Simulation summary

[MEAM (force field)] V₇Co [I4/mmm]: volume = 13 Å³/atom
[r²SCAN] W₃MoN₄ [Pmn2₁], (110) face, 8.1 Å thick layer: mean distance to the nearest neighbour = 2.085 Å, distance between the film's outermost nuclei = 6.843 Å, shortest distance between two atoms = 2.024 Å
[PBEsol] Ni2Cu4Al [R3m], (11-20) surface, 3.8 Å film: surface energy = 2.0 J/m2
[MS-PBEl] Hf₂Cu₂GeSiSb₂ [P4̄m2]: density of states within about 0.4 eV of the Fermi level = 0.256 states/eV per atom
[HISS+SOC] PtS₂ [Fd3̄m], (001) face, 7.5 Å thick layer (remark: doubtful: it includes the strain energy of another functional's geometry): surface energy = 1.0 J/m2
[r²SCAN] Ag₂GeS₃ [Cm], substitutional Pd on the Ag site, 1 of 12 replaced: lattice constant a = 7.055 Å, lattice constant b = 11.62 Å, lattice constant c = 6.458 Å, mean distance from the doped site to its 4 nearest neighbours = 2.428 Å, change in volume per atom = -1.423 %
[MS0] La2SeSTe4 [Amm2] (remark: doubtful: it includes the strain energy of another functional's geometry): formation energy = -1.4 eV/atom
[PET-OMat-S (machine-learned potential)] Ca₃MnCo₂Ru₃P₆ [F222]: formation energy = -0.9 eV/atom